Simulation summary

r2SCAN meta-GGA predicts that HfTaW<sub>2</sub>Si<sub>2</sub> (hafnium tantalum tungsten silicide) (#42) has a density of states within about 0.4 eV of the Fermi energy of 0.623 states/eV per atom.

optPBE-vdW gives Co<sub>4</sub>LiGaGe<sub>2</sub> (cobalt lithium gallium germanide) (#129) ((2,2) superlattice) a density of states within about 0.4 eV of the Fermi energy of 0.609 states/eV per atom, a degree of spin polarisation around E<sub>F</sub> of 5.73 % and a maximum spin magnetic moment on a single atom of 0.441 Bohr magnetons.

revTPSS predicts that ordered CsCdP<sub>0.5</sub>Sb<sub>0.5</sub> (#99) has a density of states within about 0.4 eV of the Fermi energy of 0.093 states/eV per atom.

r2SCAN meta-GGA gives Zr<sub>4</sub>CuP (zirconium copper phosphide) (#124) a density of states within about 0.4 eV of the Fermi energy of 0.841 states/eV per atom.

mBEEF predicts that the Ba-Ag-Al compound BaAg<sub>2</sub>Al (#63) has a density of states within about 0.4 eV of the Fermi energy of 0.590 states/eV per atom.

DFT-LDA gives SrO<sub>4</sub> (strontium oxide) (#10) a density of states within about 0.4 eV of the Fermi energy of 1.022 states/eV per atom.

rSCAN predicts that SnBiSe3 (P21/m) has a density of states within about 0.4 eV of the Fermi energy of 0.388 states/eV per atom.

DFT-LDA predicts that the Rh-Cu-Al compound Rh<sub>4</sub>CuAl<sub>3</sub> (#47) has a density of states within about 0.4 eV of the Fermi energy of 0.408 states/eV per atom.